Computed values

| crystal | space group | system | functional | remark | result |
|---|---|---|---|---|---|
| Ca2MgPt4Ge3 | P-4m2 | -2% biaxial strain in the (110) plane | HISS | - | theoretical band gap E_g 0.00 eV |
| GaNi₂Y | #194 | -3% biaxial strain parallel to (0001) | DFT-r2SCAN | - | unit cell dimension a 3.986 Å; unit cell dimension c 9.143 Å; density 7.286 g/cm3; mean distance to the closest neighbouring atom 2.486 Å; smallest first-neighbour distance of gallium 2.367 Å; distance from gallium to the furthest atom in its first coordination sphere 2.367 Å |
| LaMg₂Ni₉ | #166 | - | DFT-PBEsol | - | theoretical band gap E_g 0.00 eV |
| GeO₄Si | #43 | ε_[001] = +1.5%, uniaxial | DFT-r2SCAN | - | electron effective mass m* 0.50 m₀ |
| Au₃Cu₂Sn | #65 | in the Cu₂In₃Sn lattice | DFT-PBEsol | - | average DOS within approximately ±0.2 eV of the Fermi level 0.352 states/eV per atom |
| Zr4GeC2Se | P-6m2 | - | vdW-DF3-opt2 | - | formation energy from the elements -1.11 eV/atom |
| As₂Ga₃InSb₂ | #156 | ε_[11̄00] = +1.2%, uniaxial | DFT-PBEsol | - | volume 27.2 Å³/atom |
| LaCrRh6 | P4/mmm | - | MS0 | - | average DOS within approximately ±0.2 eV of the Fermi level 0.785 states/eV per atom |
| CoWP2 | P63/mmc | - | RPA@r²SCAN | - | formation energy from the elements -0.46 eV/atom |
| Ag₃PdSr₄ | #166 | - | DFT-HSE06 | without LO-TO splitting | highest-frequency Γ mode without LO–TO splitting 126 cm-1 |
| CuAlSSe | I212121 | +1% biaxial strain in the (010) plane | DFT-HSE06 | - | theoretical smallest valence-to-conduction band gap at the same k-point 2.655 eV |
| Cd₃Se₅TeZn₃ | #156 | +1.6% biaxial strain in (0001), no Poisson relaxation | GLLB-SC | - | theoretical band gap E_g 0.96 eV |
| HfPtS₄ | #1 | under 3 GPa | r²SCAN+D3(BJ) | - | directionally averaged hole effective mass (harmonic mean) 0.906 m₀ |
| BaLi₄Sb₂ | #166 | +4.5% shear deformation between [0001] and [112̄0] | DFT-HSE06 | - | energy at which optical absorption first reaches 10 per micrometre 2.038 eV; reflectance (589 nm) 36.44 %; index of refraction at 589 nm 3.921; imaginary part of the refractive index at 589 nm 0.677; index of refraction at 193 nm 1.004; imaginary part of the refractive index at 193 nm 1.968 |
| C₂Mo₃N₂Ti₅ | #5 | +4.5% shear deformation between [100] and [010] | DFT-r2SCAN | - | average DOS within approximately ±0.4 eV of the Fermi level 0.568 states/eV per atom; elastic strain energy 6.694 meV/atom; shear stress τ 4.239 GPa |
| Cd₄Cu₃ | #139 | - | DFT-PBEsol | - | lowest zone-centre optic mode frequency (negative when imaginary) 44.32 cm-1 |
| SSb₂Sr₄ | #139 | - | DFT-PBEsol | - | formation energy from the elements -1.27 eV/atom |
| PSSc₄SeTe | #10 | - | DFT-HSE06 | doubtful: it includes the strain energy of another functional's geometry | formation energy from the elements -1.74 eV/atom |
| MgPSbSn | #24 | - | DFT-r2SCAN | - | electron effective mass m* 0.12 m₀ |
| FePd7 | Fm-3m | - | SevenNet-0 (machine-learned potential) | - | polycrystalline longitudinal sound velocity 4.473 km s⁻¹; transverse elastic wave velocity in the polycrystal 1.942 km s⁻¹; Debye temperature from elastic constants 264.0 K |
| B19 AuTi | #51 | under 10 GPa | DFT-PBEsol | doubtful | net magnetic moment μ 0.23 μ_B/atom |
| Al₉Ga₃N₂ | #164 | - | r²SCAN+D3(BJ) | - | volume 15.3 Å³/atom |
| AgCs₂F₆Rh | #225 | - | DFT-PBEsol | - | arithmetic mean of the Voigt and Reuss shear moduli 16.17 GPa; VRH Young's modulus 44.03 GPa; c11 77.51 GPa; c12 40.82 GPa; c44 14.86 GPa |
| Ru2HfGe2 | I4/mmm | - | DFT-r2SCAN | - | volume 16.4 Å³/atom |
| InN₅Sc₄ | #87 | -1.5% biaxial strain parallel to (001) | DFT-r2SCAN | - | electron effective mass m* 0.50 m₀ |
| AuCu | #221 | - | DFT-HSE06 | - | average DOS within approximately ±0.2 eV of the Fermi level 0.227 states/eV per atom; mean magnitude of the group velocity on the Fermi surface 15.71 10⁵ m/s |
| AuLa₃O₆ | #10 | - | GW (G₀W₀@r²SCAN) | - | theoretical smallest valence-to-conduction band gap at the same k-point 3.652 eV |
| blue gold (AuIn₂) | - | - | PET-OMAD-S (machine-learned potential) | - | lowest zone-centre optic mode frequency (negative when imaginary) 115.2 cm-1 |
| ZrNi2Si3 | I4/mmm | - | MACE-MPA-0 (machine-learned potential) | - | formation energy from the elements -0.68 eV/atom |
| Al₃Pt₂ | #164 | ε_[0001] = -2.4%, uniaxial | DFT-r2SCAN | without LO-TO splitting | highest-frequency Γ mode without LO–TO splitting 390 cm-1 |
| Al₆SSe₅ | #156 | -3% biaxial strain parallel to (0001) | DD-PBE0 | - | theoretical smallest valence-to-conduction band gap at the same k-point 3.347 eV |
| RbCdInI4Br2 | C2 | +1.5% biaxial strain in the (001) plane, other dimensions held | DFT-HSE06 | - | theoretical band gap E_g 2.93 eV |